Calculated properties

## Ge₂PbC₃ [P3m1]
vdW-DF-cx results
density of states N(E) averaged over approximately EF ± 0.4 eV: 0.153 states/eV per atom

## Hf₂ZrS₃Se₃ [P3m1]
PBE+D3(BJ) results
computed maximum gap around the Fermi energy: 0.469 eV
computed occupied-unoccupied gap: 0.469 eV